Calculated properties

- gaseous SF6⁺, doublet, in loosely held pieces, cation of: sulfur hexafluoride: ωB97X-D3(BJ) net Hirshfeld charge on the S atom 0.77 e, lowest Hirshfeld partial charge on any F atom 0.00 e, highest Hirshfeld charge on any F atom 0.07 e, Hirshfeld spin density on S 0.00, minimum stockholder (Hirshfeld) spin population at an individual F atom 0.00, most positive spin population of an individual fluorine atom from Hirshfeld analysis 1
- gaseous SH(OMe)⁻, doublet, anion of: hydrido(methoxo)sulfur: ωB97X-D3(BJ) net Hirshfeld charge on the S atom -0.47 e, Hirshfeld partial charge on the terminal hydrogen bound to the central sulfur 0.00 e, Hirshfeld fragment charge of CH3O -0.53 e, Hirshfeld spin density on S 0.53, Hirshfeld atomic spin population of the lone hydrogen atom on the central sulfur 0.01, Hirshfeld spin population on the methoxy ligand 0.46
- gaseous S(OH)(OEt), name: ethoxo(hydroxo)sulfur: ωB97X-D3(BJ) net Hirshfeld charge on the S atom 0.12 e, q$_{Hirshfeld}$(OH) -0.05 e, q$_{Hirshfeld}$(OEt) -0.07 e
- gaseous SFBr⁻, doublet, anion of: bromofluorosulfur: ωB97X-D3(BJ) net Hirshfeld charge on the S atom -0.17 e, net Hirshfeld charge on the F atom -0.28 e, net Hirshfeld charge on the Br atom -0.55 e, Hirshfeld spin density on S 0.73, Hirshfeld spin density on F 0.10, Hirshfeld spin density on Br 0.17
- gaseous SOBr⁻, triplet, anion of: bromooxosulfur: ωB97X-D3(BJ) (remark: a ground state's spin is unsure) net Hirshfeld charge on the S atom 0.12 e, net Hirshfeld charge on the O atom -0.30 e, net Hirshfeld charge on the Br atom -0.82 e, Hirshfeld spin density on S 1.30, Hirshfeld spin density on O 0.66, Hirshfeld spin density on Br 0.04
- gaseous SI2⁺, doublet, cation of: sulfur diiodide: ωB97X-D3(BJ) net Hirshfeld charge on the S atom 0.24 e, Hirshfeld charge q(I) per atom 0.38 e, Hirshfeld spin density on S 0.49, Hirshfeld spin population on each I atom 0.26
- gaseous SF4⁺, doublet, cation of: sulfur tetrafluoride: ωB97X-D3(BJ) net Hirshfeld charge on the S atom 0.78 e, lowest Hirshfeld partial charge on any F atom 0.04 e, highest Hirshfeld charge on any F atom 0.07 e, Hirshfeld spin density on S 0.47, minimum stockholder (Hirshfeld) spin population at an individual F atom 0.03, most positive spin population of an individual fluorine atom from Hirshfeld analysis 0.23
- gaseous SI2, name: sulfur diiodide: ωB97X-D3(BJ) net Hirshfeld charge on the S atom -0.05 e, Hirshfeld charge q(I) per atom 0.02 e
- gaseous SOF4, name: thionyl tetrafluoride: ωB97X-D3(BJ) net Hirshfeld charge on the S atom 0.61 e, net Hirshfeld charge on the O atom -0.26 e, lowest Hirshfeld partial charge on any F atom -0.13 e, highest Hirshfeld charge on any F atom -0.05 e
- gaseous S(OH)(OiPr)⁻, doublet, rearranged, anion of: hydroxo(isopropoxo)sulfur: ωB97X-D3(BJ) net Hirshfeld charge on the S atom -0.36 e, Hirshfeld spin density on S 0.64
- gaseous SBr2, name: sulfur dibromide: ωB97X-D3(BJ) net Hirshfeld charge on the S atom 0.03 e, Hirshfeld charge q(Br) per atom -0.02 e
- gaseous S(NH2)2, name: diamidosulfur: ωB97X-D3(BJ) net Hirshfeld charge on the S atom 0.04 e, Hirshfeld fragment charge of each amide (NH2) ligand -0.02 e
- gaseous SO2Cl⁻, singlet, anion of: chlorodioxosulfur: ωB97X-D3(BJ) net Hirshfeld charge on the S atom 0.29 e, Hirshfeld charge q(O) per atom -0.38 e, net Hirshfeld charge on the Cl atom -0.54 e
- gaseous SF2Cl, name: chlorodifluorosulfur: ωB97X-D3(BJ) net Hirshfeld charge on the S atom 0.38 e, lowest Hirshfeld partial charge on any F atom -0.15 e, highest Hirshfeld charge on any F atom -0.07 e, net Hirshfeld charge on the Cl atom -0.15 e, Hirshfeld spin density on S 0.57, minimum stockholder (Hirshfeld) spin population at an individual F atom 0.05